DFT results

CaFeMnP$_{2}$ (space group I$\bar{4}$m2)
functional: r²SCAN
B$_{0}$: 52 GPa

InAsTe3 (space group P21/m)
functional: r2SCAN+rVV10
abs(C$_{Q}$) for As: 23.5 MHz
highest NQR transition frequency for As: 13.5 MHz

Li5Au2Tl (space group I4/mmm)
functional: r²SCAN
spectral width of the hyperbolic regime: 0.00 eV
avg. Im ε$_{inter}$ for λ from 800 to 2500 nm: 41

Au$_{6}$In$_{2}$Mn (space group P4$_{2}$/mnm)
functional: r²SCAN
density of states at the Fermi energy: 0.33 per eV per atom

I$_{3}$O$_{9}$Y (space group P2$_{1}$/c)
functional: r²SCAN
avg. Bader charge (Y): 2.37 e
avg. Bader charge (I): 2.71 e
avg. Bader charge (O): -1.17 e

CoCrTa (space group Amm2)
functional: r²SCAN
tantalum 5d occupation number per atom: 4.0
Ta 5d-band center vs. E$_{F}$ (occupied states): -2.52 eV
chromium 3d occupation number per atom: 5.2
Cr 3d-band center vs. E$_{F}$ (occupied states): -2.13 eV
cobalt 3d occupation number per atom: 7.7
Co 3d-band center vs. E$_{F}$ (occupied states): -2.58 eV

O$_{3}$SrTc (space group Imma)
functional: r²SCAN
abs(C$_{Q}$) for Tc: 1.67 MHz
highest NQR transition frequency for Tc: 0.277 MHz

Au$_{2}$In$_{2}$Mg$_{5}$ (space group Cmce)
functional: r²SCAN
unscreened Drude plasma frequency ħω_p: 5.58 eV
smallest principal Drude plasma energy ħω_p: 5.16 eV
lowest-energy plasmon: 10.13 eV
−ε′/ε″ (633 nm): 1.5
solar-weighted absorptance of an optically thick sample: 17 %
visible transmittance T$_{vis}$ at a film thickness of 10 nm: 21 %

BiLa$_{7}$N$_{2}$Sb$_{2}$ (space group I4/mmm)
functional: r2SCAN+rVV10
DOS at E$_{F}$ with SOC: 0.85 per eV per atom

LiAg5Br2Cl4 (space group Amm2)
functional: r2SCAN+rVV10
heat of formation: -0.8 eV/atom

BiCa$_{2}$InN (space group P4/mmm)
functional: r²SCAN
DOS at E$_{F}$ with SOC: 0.18 per eV per atom

LiN$_{4}$Sr$_{2}$Tc (space group P2$_{1}$/m)
functional: r²SCAN
electron effective mass m*: 0.86 m₀

GdOPZn (space group R$\bar{3}$m)
functional: r²SCAN
total magnetic moment per atom: 0.0 μ_B/atom

C$_{15}$H$_{15}$NO$_{6}$S (space group P$\bar{1}$)
functional: r2SCAN+rVV10 shifted to the HSE06 gap
energy at which direct absorption first reaches 1 per micrometre: 3.46 eV
calculated excess of the optical onset over the energy gap: 0.05 eV
energy at which direct absorption first reaches 10 per micrometre: 3.52 eV
absorption coefficient at 589 nm from direct transitions: 0.00 per μm
ideal solar cell efficiency for a 0.5 μm thick absorber with direct absorption only: 1.4 %

PtSbTa$_{6}$ (space group Pm$\bar{3}$)
functional: r²SCAN
J$_{s}$: 0.089 T
degree of spin polarisation at the Fermi energy: 12 %

Cd$_{3}$F$_{8}$Zn (space group Pm$\bar{3}$m)
functional: r²SCAN
cadmium 4d occupation number per atom: 10
VBM-referenced center of mass of the occupied Cd 4d partial DOS: -4.63 eV
zinc 3d occupation number per atom: 10
VBM-referenced center of mass of the occupied Zn 3d partial DOS: -3.04 eV
fluorine 2p occupation number per atom: 5.8
VBM-referenced center of mass of the occupied F 2p partial DOS: -1.81 eV

C$_{28}$H$_{26}$N$_{4}$S$_{4}$ (space group P$\bar{1}$)
functional: r2SCAN+rVV10 shifted to the HSE06 gap
index of refraction at 54° to the a-axis for a wavelength of 589 nm: 0.04
index of refraction at 589 nm along a principal axis tilted 23° from b: 1.54
refractive index at 589 nm at 32° to the c axis: 2.06

CsFO$_{2}$Se (space group P2$_{1}$/m)
functional: r2SCAN+rVV10
cesium 5p occupation number per atom: 6.0
VBM-referenced center of mass of the occupied Cs 5p partial DOS: -5.74 eV
selenium 4p occupation number per atom: 2.1
VBM-referenced center of mass of the occupied Se 4p partial DOS: -4.38 eV
oxygen 2p occupation number per atom: 4.9
VBM-referenced center of mass of the occupied O 2p partial DOS: -1.89 eV

InSe$_{2}$ (space group C2/m)
functional: r2SCAN+rVV10
mean atoms-in-molecules (AIM) basin volume for In: 17.7 Å3
mean atoms-in-molecules (AIM) basin volume for Se: 30.3 Å3

Cl$_{4}$LiTi (space group P2/m)
functional: r2SCAN+U+rVV10 shifted to the HSE06 gap
refractive index at 589 nm at 30° to the c axis: 1.84
n$_{b}$(589 nm): 1.91
index of refraction at 30° to the a-axis for a wavelength of 589 nm: 2.00
experiment: Cl4LiTi (phase not stated): refractive index = 1.876 (single crystal, least principal value)

AlBiO$_{3}$ (space group R$\bar{3}$c)
functional: r²SCAN
V$_{zz}$ at the Bi nucleus: 22.9 ×10²¹ V/m²
η of the EFG at Bi: 0.00
abs(C$_{Q}$) for Bi: 233 MHz
highest NQR transition frequency for Bi: 38.9 MHz
V$_{zz}$ at the Al nucleus: 0.27 ×10²¹ V/m²
η of the EFG at Al: 0.00

Ag$_{3}$Ga$_{4}$ (space group C2/m)
functional: r²SCAN
orbital-resolved DOS at E$_{F}$ for Ag 4d (eV⁻¹ per Ag atom): 0.055
orbital-resolved DOS at E$_{F}$ for Ga 4s (eV⁻¹ per Ga atom): 0.094
orbital-resolved DOS at E$_{F}$ for Ga 4p (eV⁻¹ per Ga atom): 0.31

MgPdPtCu (space group Pmmm)
functional: r²SCAN
reflectance trough wavelength: 740 nm
reflectance at the dip: 55 %

CuPd$_{4}$Sn (space group C2/m)
functional: r²SCAN
density of states at the Fermi energy: 0.38 per eV per atom